Calculated properties

With r2SCAN meta-GGA, we obtain for orthorhombic MnPt$_4$CoNi$_3$ (Imm2) a DOS within ~0.2 eV of E$_F$ of 0.794 states/eV per atom, a spin polarisation near the Fermi level of -39.53 % and a largest on-site spin moment of 3.811 Bohr magnetons.